Compound, Symmetry, Case, Method, Remark, Result
gas-phase reaction CH3CH(OH)CH2NCH2 → CH2CHCH2NCH2 + H2O, -, -, r2SCAN-D4//PBE0-D3(BJ), the same calculation in ωB97M-V missed its lab check on main-group barriers, activation enthalpy at 298 K (one step) 253.7 kJ mol⁻¹
cubic GaSb, -, "Sn replacing Ga, charge state +1, free-carrier scattering neglected", PBEsol (partly with r2SCAN force constants) + T-matrix and Boltzmann transport, the same calculation in r2SCAN missed its lab check on dopants that give free carriers; the defect's scattering is probably a little low; the host's gap nearly or wholly closes in this functional, defect density required to reduce the lattice thermal conductivity by 10% at room temperature 3.6e+19 per cm³; defect density required to reduce the lattice thermal conductivity by 50% at room temperature 6.2e+20 per cm³
interstitial O₂ in amorphous Ga-Zn-O (Ga:Zn = 5:1), -, "cavity-adjacent site, triplet η¹-O₂ on Zn when q = 0, r(Zn–O) = 2.46 Å, terminal O not metal-coordinated, E_C − E_F = 0, relative to O₂(g)", r2SCAN, "a learned potential made the glass; not checked against measurements, and a related check on crystals missed; without dispersion; one site in one model", "defect formation energy, q = 0 1.30 eV; defect formation energy, q = -1 0.39 eV; defect formation energy, q = -2 -0.36 eV"
amorphous Al2O3 with 7.2 OH per nm², -, "reaction O-H* + MoOCl4 → O-MoOCl3* + HCl at a full inhibitor layer of bis(dimethylamino)dimethylsilane (bound by SiMe2(NMe2)2 + H* → SiC4H12N* + C2H7N; 1.8 per nm²), 1.11 nm² cell", rev-vdW-DF2//r2SCAN+rVV10, not checked against measurements; one patch of a glass that a learned potential made; the slab has a lower form, energy of the separated products relative to the separated reactants -0.21 eV
"Cu₂O(100) with a bridging OH density of 5.6 nm⁻², as a model of the native oxide on Cu", -, "reaction HfCl4 → HfCl3* + Cl* at a full inhibitor layer of aniline (bound by aniline + OH* → C6H6N* + H2O; 4.2 per nm²), less one molecule per cell,, slab cell with a surface area of 1.43 nm²", HSE06-D3(BJ)//r2SCAN+rVV10, not checked against measurements, "reaction energy before product desorption, relative to the separated reactants -2.05 eV"
zinc-blende SiGe, -, "Ge monovacancy next to a Si monovacancy, an ordered alloy, charge -2, spin 1, about Cs symmetry, nucleus: Si with 4 Ge at 2.40 to 2.44 Å, 4.33 Å from the atom with the most spin, mean of 4 alike", DD-PBE0 on HSE06 geometries, the isotropic part lacks core polarization, isotropic hyperfine interaction with the ²⁹Si nucleus -14.1 MHz; anisotropic ²⁹Si hyperfine constant b (A∥ = a + 2b) -2.95 MHz
OH-terminated amorphous SiO₂ (4.1 OH nm⁻²), -, "reaction O-H* + Ru(EtCp)(dmpd) → O-Ru(EtCp)* + Hdmpd (Ru(EtCp)(dmpd) = (2,4-dimethylpentadienyl)(ethylcyclopentadienyl)ruthenium) at a full inhibitor layer of acetic acid (bound by AcOH + OH* → C2H3O2* + H2O; 3.4 per nm²), slab cell with a surface area of 1.45 nm²", r2SCAN+rVV10, "not checked against measurements; crowded by its periodic images; from a constrained structure, not a true saddle; one patch of a glass that a learned potential made; the slab has a lower form", activation barrier relative to the adsorbed state 1.77 eV
adsorbed SiF₂I₂ on the Ru/Si-terminated (110) surface of CsCl-type RuSi, -, -, detailed balance with unit sticking on r2SCAN+rVV10//rev-vdW-DF2, "the same calculation in rev-vdW-DF2 missed its lab check on binding energies; an adsorbed state has a lower form, perhaps behind a barrier", log10(k_des/s⁻¹) at 200 °C 7.4; log10(k_des/s⁻¹) at 300 °C 9.0; log10(k_des/s⁻¹) at 400 °C 10.1
"As dangling bond (backed by one Al, one Ga and one In) with added H near the interface of Al2O3 on As-terminated In0.5Ga0.5As(001)", -, "1.1 Å beneath the top (001) surface of In₀.₅Ga₀.₅As, As-terminated, in contact with Al₂O₃, interface 1", HSE06, one site in one model; a lower structure may be missing; not checked against measurements, binding energy (positive if bound) relative to interstitial H 9.1 Å into the In0.5Ga0.5As (Fermi level at the VBM of In0.5Ga0.5As) 0.59 eV; binding energy (positive if bound) relative to interstitial H 9.1 Å into the In0.5Ga0.5As (Fermi level at mid-gap of In0.5Ga0.5As) 1.11 eV; binding energy (positive if bound) relative to interstitial H 9.1 Å into the In0.5Ga0.5As (Fermi level at the CBM of In0.5Ga0.5As) 1.63 eV
amorphous indium gallium zinc oxide with an atomic ratio of In:Ga:Zn = 1:2:1, -, "Zn atom (bonded to 5 O; to 4 O without the defect; 3.62 Å from the defect) at an O vacancy holding two H (charge 0; as two H on metals; the missing O was bonded to 1 In, 2 Ga and 1 Zn; nearest metals Ga at 1.8 Å, Ga at 2.1 Å, In at 2.1 Å, Zn at 2.6 Å and Zn at 3.6 Å)", HSE06 on r2SCAN geometries, "such values missed their lab check; a learned potential made the glass; the sign means little, as η is near 1", C_Q (e²qQ/h) of ⁶⁷Zn -23.1 MHz
the gas-phase reaction InBr3 + HF → InFBr2 + HBr, -, -, CCSD(T)//PBE0-D3(BJ), not checked against measurements, enthalpy change of the reaction at 298 K 77.1 kJ mol⁻¹
dissociation of adsorbed CHNH₂ into CNH₂* and H* on Al-terminated θ-CuAl₂(001), -, -, r2SCAN+rVV10//rev-vdW-DF2, the same calculation in rev-vdW-DF2 missed its lab check, reaction barrier measured from the adsorbed reactant 1.90 eV
SiGe (F-43m) at 6.25% Bi occupancy of the Si site (1.5×10²¹ Bi atoms per cm³), -, "periodically doped ordered alloy, neutral impurities, r2SCAN cell parameters from before doping, excluding SOC", r2SCAN, not checked against measurements, "relative band velocity at E_F (doped/undoped, with the dopant-array band-folding correction) 0.98; retained spectral weight (unfolded band, Fermi surface) 76 %; proportion of the band's wavefunction weight on Bi sites at E = E_F 10 %; pre-doping band weight on the replaced atom at E_F 3.0 %"
the gas-phase reaction AlMe2(OEt) → AlHMe2 + MeCHO, -, -, ωB97M-V//PBE0-D3(BJ), not checked against measurements, enthalpy change of the reaction at 298 K 201.8 kJ mol⁻¹; reaction free energy at 298 K and 1 bar 155 kJ mol⁻¹; reaction free energy at 500 K and 1 bar 121 kJ mol⁻¹; reaction free energy at 700 K and 1 bar 87 kJ mol⁻¹
gas-phase dissociative electron attachment e⁻ + ZrCpCl2 → ZrCpCl + Cl⁻, -, -, r2SCAN-D4//ωB97X-D3(BJ), not checked against measurements, "E_th (thermochemical, 0 K) 1.54 eV"
"H(ads) on HfN(100), Hf/N-terminated", -, -, optB88-vdW//rev-vdW-DF2, the same calculation in rev-vdW-DF2 missed its lab check; the program warned about an electronic state, E_form (ref. H₂(g)) -0.45 eV
"antipolar orthorhombic (Pbca) Hf₀.₅Zr₀.₅O₂ doped with 6.25 cat.% Y, charge-compensated by oxygen vacancies on 1.56% of the O sites", -, "lattice-matched to the polar phase's (111) plane under -2% biaxial strain, own minimum-energy orientation, cation disorder from a single Hf₁₅Zr₁₅Y₂O₆₃ SQS", r2SCAN+rVV10, not checked against measurements, shortest lattice parameter of the pseudocubic cell 4.994 Å; intermediate axis length of the pseudocubic unit cell 5.059 Å; longest pseudocubic lattice constant 5.214 Å
"Si-doped t-ZrO₂ (P42/nmc, 3.12% Si on cation sites)", -, "stress-free, Zr₃₁SiO₆₄ SQS supercell, one configuration", LDA, the same calculation in r2SCAN+rVV10 missed its lab check, "⟨ε^S⟩, static relative permittivity 34.0; lowest principal static dielectric constant at constant strain 24.9; second-largest principal static permittivity at constant strain 38.4; ε_max^S (static, largest principal value) 38.7"
polar Pca2₁ phase of Hf₀.₅Zr₀.₅O₂ with 6.25 cat.% Ti, -, "lattice-matched to the polar phase's (111) plane under +2% biaxial strain, own minimum-energy orientation, cation disorder from a single Hf₁₅Zr₁₅Ti₂O₆₄ SQS", HSE06 on r2SCAN+rVV10 geometries, not checked against measurements, computed energy gap (counting any defect levels) 4.7 eV
amorphous ternary oxide containing gallium and zinc in a mole ratio of 1 to 1, -, "Ga atom (neighbours O at 1.84, 1.84, 1.86 and 1.89 Å; nearest metal Ga at 3.04 Å; 4.73 Å from the defect) at an O vacancy (charge +1; the missing O was bonded to 2 Ga and 1 Zn; nearest metals Ga at 1.9 Å, Ga at 1.9 Å, Ga at 3.5 Å, Ga at 3.6 Å and Zn at 3.6 Å)", HSE06 on r2SCAN geometries, a learned potential made the glass; the structure isn't a minimum in HSE06; this form is never the stable one in HSE06, s-orbital spin population in the atom's PAW sphere 0.003 electrons; p-electron spin moment of the atom within its PAW sphere 0.004 electrons; d spin density integrated over the atom's PAW sphere 0.001 electrons
F on O's site in amorphous In-Zn oxide (In:Zn = 5:1), -, "at an O site originally bonded to Zn at 2.04 Å, In at 2.27 Å, In at 2.32 Å, In at 2.43 Å, In at 2.53 Å", HSE06, a learned potential made the glass; not checked against measurements; one site in one model, "incorporation energy of ½F₂ into the O vacancy (initial charge +2, final charge +1, Fermi energy at the CBM, negative if exothermic) -4.12 eV"
gas-phase ion-pair formation e⁻ + Si(OMe) → Si⁻ + OCH3⁺ (rearranged) + e⁻, -, -, r2SCAN-D4//ωB97X-D3(BJ), not checked against measurements, "E_th (thermochemical, 0 K) 10.28 eV"
4H-SiC, #186, "Cl replacing C next to a C monovacancy, kk configuration on C sites, total magnetic moment 0 μ_B for q = +3 and 1 μ_B for q = +2, metastable configuration for q = +3", HSE06, "from an extrapolated curve; such barriers missed their lab check, and real ones can be far lower", "classical electron trapping barrier from configuration-coordinate potential energy curves, defect charge +3 before capture 0.96 eV"
ZnGaInO₄, #10, "Li replacing Zn next to a Zn-on-Ga antisite defect, cation-ordered structure, lowest-energy configuration for each charge state", r2SCAN, one charge would lose its carrier to a band; not checked against measurements, (-1/0) charge transition level above the VBM -0.42 eV; pressure coefficient of ε(0/-1) − E_V -31 meV/GPa; pressure derivative of the (0/-1) level depth below the conduction-band minimum 51 meV/GPa
gas-phase reaction Sc(MeCp)3 + NH3 → Sc(MeCp)2(NH2) + MeCpH, -, -, CCSD(T)//PBE0-D3(BJ), not checked against measurements, enthalpy change of the reaction at 298 K 14.3 kJ mol⁻¹
gaseous BiF4, -, name: bismuth tetrafluoride, ωB97M-V//ωB97X-D3(BJ), -, F 2p weight in the excess-electron MO of the relaxed anion 68 %; Bi 6s weight in the excess-electron MO of the relaxed anion 21 %; Bi 6p weight in the excess-electron MO of the relaxed anion 8 %; root-mean-square orbital radius r_rms of the excess electron (relaxed anion) 2.1 Å
two-atom system of uncharged F and Cl in free space, -, "lowest state found, head-on (180° c.m. scattering), c.m. energies", scalar-relativistic ωB97M-V, not checked against measurements, turning-point distance for a collision energy of 1 eV 1.272 Å; turning-point distance for a collision energy of 3 eV 1.216 Å; turning-point distance for a collision energy of 10 eV 1.098 Å; turning-point distance for a collision energy of 30 eV 0.944 Å; turning-point distance for a collision energy of 100 eV 0.749 Å; turning-point distance for a collision energy of 300 eV 0.563 Å
intermediate in the aqueous cleavage of the Si-Si bond of SiH2(OH)-SiH(SiH3)2 (a cluster model of silicon) by OH⁻, -, "3 further explicit waters, etchant at 1 mol/L, direct path with no adduct; at this point: with the bond broken and a new group on the center", B3LYP-D4/C-PCM, -, silicon–silicon separation along the bond to the leaving group 4.164 Å
NF₃ on clean Ir(111), -, associative (non-dissociative) adsorption at 0.98 nm⁻², r2SCAN+rVV10, "at best metastable, as a reacted form is lower in r2SCAN+rVV10", shortest N(adsorbate)-Ir(surface) bond length 2.03 Å; largest adsorption-induced change in F-N bond length 0.017 Å
dimer-reconstructed Si(100)-(2×1) surface with each dimer atom capped by one Cl, -, "etch step (*Ge)SiCl3 → *GeCl + SiCl2(g) (SiCl2 leaving; once the site has reacted with 2 Cl2; Ge in place of two of the site's Si neighbours), A = 1.18 nm² per surface cell", HSE06-D3(BJ)//r2SCAN+rVV10, not checked against measurements; includes the strain of a crowded layer, "reaction energy to the adsorbed products, before desorption 1.03 eV"
"(Y, Ta) co-doped monoclinic ZrO₂ (P21/c) with 3.12% Y and 3.12% Ta on the cation sites", -, "stress-free, Zr₃₀YTaO₆₄ SQS supercell, one configuration", r2SCAN+rVV10, -, mass density ρ 5.966 g/cm3; effective polar vibrational mode frequency 346 cm⁻¹
Mg/Ta co-substituted anatase TiO₂ with 1 Mg and 2 Ta on the Ti sublattice per 8 f.u., -, "most stable configuration found, cell and ions fully relaxed, Cm symmetry", r2SCAN+rVV10, not checked against measurements, maximum oxygen offset with respect to its site in the ideal structure 0.15 Å